the reaction Mo(CH3NCH2)(N(CH3)2)3* → Mo(N(CH3)2)3* + CH3NCH2* on Si-terminated Mo3Si(110) / rev-vdW-DF2 (remark: this method missed its lab check) / activation energy from the adsorbed reactant: 0.27 eV
HfO₂/SiO₂ on (001) Si₀.₇₅Ge₀.₂₅ coherently strained to silicon, Si atom (bonded to 2 Si at 2.33 to 2.39 Å and 2 Ge at 2.39 to 2.40 Å; 3.1 Å into the Si0.75Ge0.25 from the Si0.75Ge0.25/SiO2 interface at the channel's lower face) in a stack / r2SCAN ΔSCF on HSE06 geometries (remark: atoms' shifts narrowly missed their lab check; one small model of the interface; the alloy is an ordered stand-in; the frozen core made Si's shifts 12% too large in test molecules) / core-level shift (CLS) of Si 2p from its mean binding energy at interior sites of the Si₀.₇₅Ge₀.₂₅: 0.06 eV
the gas-phase reaction GaMe3 + NH3 → GaMe2(NH2) + CH4 / r2SCAN-D4//PBE0-D3(BJ) (remark: not checked against measurements; the barrier from the reactants' complex may be much higher) / Δ‡H (one step, 298 K, from separated reactants): 51.6 kJ/mol
amorphous Al₂O₃ bearing 7.2 fluorine atoms per square nanometer, Cl atom (bonded to 2 Al of the surface) of reacted HfCl4 (split into Cl3Hf (on F and O) and Cl (on Al)), at a coverage of 0.90/nm² / PBEsol ΔSCF on r2SCAN+rVV10 geometries (remark: its lab check passed, but had no case like this; one small patch, and a learned potential made the glass; the surface is metastable, as it has a lower form; other products may be lower) / Cl 2p3/2 XPS binding energy referred to the vacuum level of the surface before adsorption and calibrated to a single measured peak: 205.74 eV
α-quartz GeO2 (P3121), vacancy of O, charge +1, spin 1/2, about C1 symmetry, nucleus: Ge with 3 O at 1.76 to 1.77 Å, with the most spin / r2SCAN on HSE06 geometries (remark: this charge is never the stable one) / ⁷³Ge quadrupolar coupling constant: -8.44 MHz / spin density integrated over the atom's Voronoi cell: 0.597 electrons
Sn at the Σ11 (113)[11̄0] symmetric tilt grain boundary of fcc Rh, Γ = 1/0.84 atoms/nm² / r²SCAN (remark: this method missed its lab check) / lowest segregation energy, referenced to a substitutional site in bulk Rh (negative values favour segregation): -0.29 eV
the aqueous cleavage of the In-N bond of In(OH)F(H2O)-NHIn(OH)2(H2O) (a cluster model of InN) by acid hydrolysis with H3O⁺, 3 further explicit waters, etchant at 1 mol/L, hydrolysis / ωB97M-V/SMD//B3LYP-D4 (remark: this method missed its lab check; the change with temperature is unreliable; the metal has fewer neighbors than in many solids, so may react far more easily than its film; the metal may hold too few waters; ωB97M-V's barriers on metals are below measured ones; forms with a further bridge, which can be much lower, were left out) / largest free energy barrier at 80 °C measured from the reactants or any preceding minimum: 76.4 kJ/mol / common logarithm of the transition-state theory (TST) rate per bond per second in 1 molar etchant at 80 °C: 1.6 / largest free energy barrier at 160 °C measured from the reactants or any preceding minimum: 77.6 kJ/mol / common logarithm of the transition-state theory (TST) rate per bond per second in 1 molar etchant at 160 °C: 3.6
ZnO (P63mc) with Ge on 2.78% of the Zn sites (1.2×10²¹ cm⁻³), periodic array of neutral dopants, at the undoped r2SCAN lattice, no spin-orbit coupling / LAK on r2SCAN geometries (remark: not checked against measurements) / band velocity renormalization v/v_undoped at the Fermi surface (corrected for Brillouin-zone folding): 0.99 / spectral weight of the band crossing EF after unfolding: 91 % / fraction of the band's weight on germanium at the Fermi surface: 4.0 % / projection of the pristine host band onto the atom the dopant replaces, at the Fermi surface: 1.2 %
gaseous MgH2⁻, doublet, anion of: magnesium dihydride / ωB97X-D3(BJ) (remark: the ion is at best metastable) / mode 1 harmonic frequency (3 modes sorted low to high): 534 1/cm / mode 2 harmonic frequency (3 modes sorted low to high): 1332 1/cm / mode 3 harmonic frequency (3 modes sorted low to high): 1344 1/cm
the aqueous oxidation of the Si-Si bond of SiH2(SiH3)-SiH3 (a cluster model of silicon) by H2O2 with HF, 3 further explicit waters, etchant at 1 mol/L, its parts already together, one-step oxidation / DLPNO-CCSD(T)/CBS//B3LYP-D4 plus ωB97M-V/SMD solvation (remark: this method missed its lab check; the change with temperature is unreliable) / log10 of the pseudo-first-order Eyring rate constant per bond in s⁻¹ at 80 °C and 1 mol/L preassociated etchant: -7.1
cluster of 2 Mo atoms on the clean Ti termination of TiN(111), most stable configuration found, no reaction with the surface / RPBE (remark: the same calculation in r2SCAN+rVV10 missed its lab check; the program warned about an electronic state; the slab's magnetism may be an artefact) / energy gain per atom on clustering of isolated adatoms (positive if clustering is favorable): 0.73 eV / E_detach (one atom to an isolated adatom): 1.46 eV / energy per atom relative to the bulk metal: 1.00 eV / energy released per atom on forming the adsorbed cluster from free gas-phase atoms (positive if exothermic): 4.65 eV
Al (Fm-3m), Zr on Al's site / LAK + defect scattering theory / specific residual resistivity (dilute limit): 6.88 μΩ cm per at.%
acidic Ge–O hydrolysis (cluster: Ge(OH)F₂-OGe(OH)₃, model for: GeO₂, etchant: aq. H₃O⁺), 3 additional explicit H₂O, etchant at 1 mol L⁻¹, associative reaction path / ωB97M-V/SMD//B3LYP-D4 (remark: this method missed its lab check; probably too high, as the hydronium must stay beside the bond) / ΔE‡_elec(gas) contribution to ΔG‡ (25 °C): 65.3 kJ/mol / implicit-solvent correction to the activation free energy at 25 °C: -102.7 kJ/mol / zero-point correction to the Gibbs free energy barrier at 25 °C: 21.1 kJ/mol / thermal enthalpy contribution to the Gibbs free energy of activation at 25 °C: -8.8 kJ/mol / −TΔS‡ at 25 °C: 77.5 kJ/mol
RhAl (rhodium aluminide) (No. 221), free-standing [100] NW (diameter 1.16 nm), periodic Al₁₂Rh₁₂ cell of 24 atoms, current parallel to the wire, at 300 K / PBEsol on rescaled r2SCAN geometries (remark: not checked against measurements) / ballistic conductance Gb: 10.8 G₀ / area-normalized ballistic conductance: 0.787 ×10¹⁵ S/m² / bulk-normalized ballistic conductance per area: 1.63 / relative conductivity σ/σ_bulk (constant-τ approximation, same τ for both): 1.23
bare AlN(10-10), band of the Mo-N stretch of N bonded to two Al and Mo (one mode per cell) at the reacting site after the step MoO2Cl2 → MoO2Cl* + Cl*, 0.9 nm² cell / PBEsol (remark: not checked against measurements; the product may have lower forms; rough, from few k-points) / integrated IR absorption intensity per cell, summed over both in-plane polarisations: 4.4 km/mol
gas-phase dissociative electron attachment e⁻ + NiCl2(NHMe2) → NiCl(NHMe2) + Cl⁻ / B2GP-PLYP-D3(BJ)//ωB97X-D3(BJ) (remark: not checked against measurements) / minimum energy thermochemically required for the reaction at 0 K: -0.62 eV
amorphous InGaO_x (In/Ga = 1/5), H atom (neighbours Ga at 1.66 Å (which has 3 O), Ga at 1.71 Å (4 O); nearest O at 2.46 and 2.63 Å) at an O vacancy holding one H (charge 0; as H on metal; the missing O was bonded to 3 Ga; nearest metals Ga at 1.8 Å, Ga at 1.9 Å, Ga at 2.2 Å, Ga at 3.3 Å and In at 3.9 Å) / HSE06 on r2SCAN geometries (remark: not checked against measurements; a learned potential made the glass; the structure isn't a minimum in HSE06; this form is never the stable one in HSE06) / isotropic hyperfine coupling a_iso(¹H): 9.5 MHz / ¹H A-tensor principal value (smallest by absolute value): 7.2 MHz / ¹H HFCC (intermediate-magnitude principal component): 7.7 MHz / largest-magnitude principal value of the ¹H hyperfine tensor: 13.5 MHz
interface model 4 of SiO₂ on Si(001), Si dangling bond (backed by three Si, a model of the Pb1 centre) near the interface, at a depth of 0.8 Å in the Si from interface 2 / HSE06 (remark: one site in one model; this method failed its lab check) / (0/-1) charge transition level above the Si VBM: 1.02 eV / E_CBM(Si) − ε(0/-1): 0.10 eV / ε(0/-1) − E_VBM, a-SiO₂: 4.96 eV / conduction band minimum of amorphous SiO₂ minus the (0/-1) charge transition level: 2.51 eV
the gas-phase reaction CH3CH2SH + cyclo[OSiH2OSiH2OSiH2] → CH3CH2SSiH2OSiH2OSiH2OH, second reactant: a molecular model of a siloxane ring of three Si; surface modeled: silica / transition-state theory with Eckart tunneling on PBE0-D3(BJ)//ωB97X-D3(BJ) (remark: not checked against measurements) / log₁₀ of the rate coefficient in cm³ molecule⁻¹ s⁻¹ at 100 °C in the high-pressure limit: -31.2 / log₁₀ of the rate coefficient in cm³ molecule⁻¹ s⁻¹ at 200 °C in the high-pressure limit: -27.8 / log₁₀ of the rate coefficient in cm³ molecule⁻¹ s⁻¹ at 300 °C in the high-pressure limit: -25.5 / log₁₀ of the rate coefficient in cm³ molecule⁻¹ s⁻¹ at 400 °C in the high-pressure limit: -23.9
Ru₅Mg₂B₄ (No. 55), DFT-r2SCAN optimised structure, c0 < a0 < b0 / HSE06 + Boltzmann transport with a constant mean free path (remark: the same calculation in r2SCAN missed its lab check; a component's sign depends on the scattering that is assumed; so anisotropic that a polycrystal's value can lie far from the mean) / low-field Hall coefficient R0 for H ∥ a at T = 295 K: 4.65 ×10⁻¹⁰ m³/C / ordinary Hall coefficient R0 at 295 K in a weak field parallel to b (negative for electron-like carriers): 5.05 ×10⁻¹⁰ m³/C / ordinary Hall resistivity per unit field ρH/B at 295 K for weak B along c (negative for electron-like conduction): -7.07 ×10⁻¹⁰ m³/C / ordinary ⟨RH⟩ (295 K, B → 0, orientation average): 0.876 ×10⁻¹⁰ m³/C
amorphous MoO₃ with an OH density of 4.1 nm⁻², as a model of native Mo oxide, reaction O-H* + MoO2Cl2 → O-MoO2Cl* + HCl at a full inhibitor layer of (dimethylamino)trimethylsilane (bound by SiMe3(NMe2) + H* → SiC3H9* + C2H7N; 2.7 per nm²), A = 1.46 nm², P = 10 Pa / transition-state theory on ωB97M-V//r2SCAN+rVV10 (remark: not checked against measurements; a surface atom is drawn up, over an unknown barrier; from a constrained structure, not a true saddle; one patch of a glass that a learned potential made; the products lie above the transition state; with estimated vibrations) / base-10 logarithm of the per-site net rate in s⁻¹ at 250 °C, assuming no competing reactions: -0.3 / base-10 logarithm of the per-site net rate in s⁻¹ at 400 °C, assuming no competing reactions: -0.5 / base-10 logarithm of the per-site net rate in s⁻¹ at 550 °C, assuming no competing reactions: -0.6
amorphous In-Zn oxide (In:Zn = 1:3), O atom (neighbours Zn at 1.94 Å (which has 4 O), Zn at 1.94 Å (3 O), Zn at 1.99 Å (4 O), In at 2.13 Å (5 O); 3.09 Å from the defect) at an O vacancy holding one H (charge -1; as H on metal; the missing O was bonded to 1 In and 3 Zn; nearest metals Zn at 1.5 Å, Zn at 1.8 Å, In at 2.0 Å, Zn at 2.5 Å and Zn at 3.1 Å) / LAK ΔSCF on r2SCAN geometries (remark: not checked against measurements; a learned potential made the glass; it may ionize in a larger cell; metals trap two of the electrons, and in HSE06 such forms are almost never as stable as charge +1; without the cell's charged background, about 0.2 eV higher per unit of positive charge) / EB(O 1s) − ⟨EB(O 1s, defect-free film)⟩: 0.79 eV
fluorinated β-Ga₂O₃(010), θ(F) = 11.6 nm⁻², ligand transfer F* + Si(CH3)4 → CH3* + SiF(CH3)3, which hands CH3 to a top Ga atom (originally bonded to 3 F and 2 O), A = 1.37 nm² per surface cell / rev-vdW-DF2//r2SCAN+rVV10 (remark: r2SCAN+rVV10 missed its lab check on barriers; a lower path may exist; the product has a lower form; the surface is metastable, as it has a lower form) / max_(i<j) (Ej − Ei) along the reaction path, including desorption: 1.28 eV
neutral Ne atom interacting with a neutral Ru atom in vacuum, pair energy minus the sum of the isolated-atom energies, lowest state found / scalar-relativistic MP2 (remark: not checked against measurements) / interatomic potential at 0.6 Å: 476.3 eV / interatomic potential at 0.7 Å: 273.0 eV / interatomic potential at 0.8 Å: 167.3 eV / interatomic potential at 0.9 Å: 106.6 eV / interatomic potential at 1 Å: 68.91 eV / interatomic potential at 1.1 Å: 44.50 eV
aqueous species LaF(OH)(H₂O)₆⁺, distorted dodecahedral, singlet / ωB97M-V/SMD//B3LYP-D4 with no outer waters / HOMO level: -10.192 eV / energy of the lowest unoccupied molecular orbital (which may be diffuse): 0.346 eV / gas-to-solution transfer energy (continuum solvent model): -418.0 kJ/mol / dipole moment (origin at the center of mass): 3.21 D
gas-phase dissociative electron attachment e⁻ + Zr(NMe2)2(OH)2 → Zr(NMe2)(OH)2 + NMe2⁻ / ωB97M-V//ωB97X-D3(BJ) (remark: not checked against measurements) / minimum energy thermochemically required for the reaction at 0 K: 3.20 eV
surface reaction CH₃CO_ads → CH₃C_ads + O_ads on single-crystal Co(0001) / optB88-vdW//rev-vdW-DF2 (remark: the same calculation in rev-vdW-DF2 missed its lab check) / activation energy from the adsorbed reactant: 0.65 eV
amorphous SiO2 with 4.1 OH per nm², reacted AlMe3 (split into C2H6Al (on O) and CH3 (on Si)), coverage 0.69 per nm² / r2SCAN on r2SCAN+rVV10 geometries (remark: one small patch, and a learned potential made the glass; the surface is metastable, as it has a lower form; other products may be lower) / adsorbate-induced vacuum level shift relative to the adsorbate-free surface: -0.27 eV
2H-tungsten diselenide, substitutional lead on the tungsten site / r2SCAN+rVV10 with HSE06 band edges / zero-phonon transition energy for electron capture by the q = 0 defect: 0.90 eV / relaxation energy for electron capture in charge state 0: 0.06 eV / PL band width W(300 K) for electron capture by the 0 state: 0.13 eV
CrB-type AlZr / rev-vdW-DF2 / highest phonon wavenumber, LO-TO splitting not included: 381 1/cm / zero-point vibrational energy: 0.038 eV per atom / molar vibrational entropy at 298 K (per mole of formula units): 58.4 J/(mol K)
β-Si3N4 (P63/m), S on N's site, on the N site with 3 Si neighbours at a mean 1.73 Å, net spin 0 μB at charge +1 and 1 μB at charge 0 / r²SCAN (remark: one charge is never the lowest (negative U); such energies were too low in their lab check) / vertical photoionization energy for electron emission from charge state 0: 4.17 eV / Eem^vert (h⁺ capture, initial q = 0): 0.82 eV
H_i near the Si₃N₄/Al₀.₂₅Ga₀.₇₅N interfaces (polar faces of Al₀.₂₅Ga₀.₇₅N), 5.0 Å into the amorphous Si3N4 from interface 1, the metal face, (0001), of Al0.25Ga0.75N against Si3N4, bonded to 1 N at charge +1, bonded to 1 Si at charge -1 / HSE06 (remark: one site in one model; its depth differs with its charge; this method missed its lab check) / U_eff = E(q+1) + E(q−1) − 2E(q) at q = 0: -3.31 eV